DFT results

We ran DFT-r2SCAN on F on C's site at the C core of the Lomer edge dislocation in SiC (F-43m) (Burgers vector 1/2⟨110⟩, line along ⟨110⟩, glide plane (001), core structure: 5/7 ring, one defect per 12.3 Å of line) (remark: an electronic state is unsure; the crystal between the cell's cores is strongly sheared) and found that its shortest interatomic distance from F in the bulk crystal (charge state +2) is 1.79 Å, its Löwdin atomic charge on F in the bulk (q = +2) is -0.43 e and its Hirshfeld-projected atomic moment of fluorine in the bulk for defect charge +2 is 0.05 Bohr magnetons.